cubic Zr3SnO8 (P-43m, no. 215) by DFT (r2SCAN) => cell volume per atom 11.2 Å³/atom
monoclinic Al2Si2O7 (P2_1/c, no. 14) by DFT (r2SCAN) => ΔEf -3.12 eV atom⁻¹ [expt.: Al2Si2O7 (metakaolinite): formation enthalpy = -3341 kJ/mol, or -3.1481 eV/atom (298 K)]
RbScF4 (Cmc21) by DFT (r2SCAN) => cell volume per atom 17.4 Å³/atom
ThCu4Au (F-43m), (111) surface by DFT (r2SCAN) => r2SCAN molecular adsorption energy of CH4 -0.14 eV
cubic Zn9B2N8 (P2_13, no. 198) by hybrid DFT (HSE06) => calculated Eg 1.74 eV
cubic TiRuTe (F-43m, no. 216) by DFT (r2SCAN) => net magnetization 0.00 μB per atom
TlP (P-3m1) by r2SCAN+rVV10 => K0 33 GPa
orthorhombic KSi25P5 (Imm2, no. 44) by r2SCAN+rVV10 => percentage area of the main crystallographic form in the equilibrium habit 73 %
monoclinic BaSrSn2S4 (Pc, no. 7) by r2SCAN+rVV10 => shear modulus G 18 GPa, Young's modulus E 45 GPa
Tl3AgI4 (Pmmn) by r2SCAN+rVV10 => K0 16 GPa
hexagonal PtHgTl (P-62m, no. 189) by DFT (LDA) => calculated density 16.55 g/cm3, decomposition energy (negative if stable) 116 meV/atom, DOS at EF 0.45 per eV per atom
KVO2(SO4)·3H2O (P21) by r2SCAN+rVV10 => K0 39 GPa
orthorhombic AlSi2C2N (Cmc2_1, no. 36), H in an interstitial position (H(i)) by r2SCAN+rVV10, against HSE06's band edges => donor ionization energy 1.61 eV, acceptor ionisation energy (EA − EV) 2.44 eV, trap depth of the deepest defect level, relative to the nearest band edge 1.61 eV, defect formation energy of interstitial hydrogen in the +1 charge state for EF at the top of the valence band 0.39 eV
triclinic Bi16O7SF32 (P1, no. 1) by hybrid DFT (HSE06) => calculated Eg 4.93 eV
RbAcS2 (R-3m) by r2SCAN+rVV10 => cell volume per atom 32.5 Å³/atom
tetragonal PrOI (P4/nmm, no. 129) by DFT (r2SCAN) => shear modulus G 17 GPa, Young's modulus E 42 GPa
EuF2 (Pnma) by hybrid DFT (HSE06) => calculated direct gap Eg^dir 3.16 eV
monoclinic Zn2Be3Te5 (C2, no. 5) by DFT (r2SCAN) => cell volume per atom 24.9 Å³/atom
hexagonal Cu5S3 (P6_3/mmc, no. 194), (0001) surface by the study of adsorption in HSE06+D4 (starting from r2SCAN's structures) => E_ads(H) from HSE06+D4 -0.30 eV
monoclinic MgAl15Hf7O36(PO4) (Pm, no. 6) by r2SCAN0 => calculated Eg 7.41 eV
monoclinic BeZnP4 (P2_1/c, no. 14) by DFT (r2SCAN) => K0 86 GPa
tetragonal Ti2CN (P4/mmm, no. 123), (110) surface by DFT (r2SCAN) => r²SCAN adsorption energy of H 0.04 eV
monoclinic Li3Zr12O8N8 (P2/m, no. 10) by DFT (r2SCAN) => shear modulus G 80 GPa, Young's modulus E 200 GPa
CaLa2Y2W2O12 (C2/m) by DFT (r2SCAN) => ΔEf -3.27 eV atom⁻¹
monoclinic CsIn4As3Se2 (C2/c, no. 15) by r2SCAN+rVV10 => net magnetization 0.00 μB per atom
rhombohedral SnGe4O(AsO4)6 (R-3, no. 148) by r2SCAN+rVV10 => shear modulus G 41 GPa, Young's modulus E 98 GPa
orthorhombic CuVMo3S8 (Pnma, no. 62) by hybrid DFT (HSE06) => calculated direct gap Eg^dir 1.35 eV
CaLaInSnO6 (Pc), (010) surface by DFT (r2SCAN) => surface energy per unit area 1.26 J/m2
orthorhombic Hf8InSi8Sb4Te4 (Cmmm, no. 65) by r2SCAN+rVV10 => K0 62 GPa
NiSnF8 (Imm2) by r2SCAN+rVV10 => net magnetization 0.00 μB per atom
monoclinic K2TaMo5Te6 (Pm, no. 6), (001) surface by DFT (r2SCAN) => surface energy per unit area 0.16 J/m2
tetragonal Mn8Ge (I4/mmm, no. 139) by DFT (r2SCAN) => shear modulus G 51 GPa, Young's modulus E 126 GPa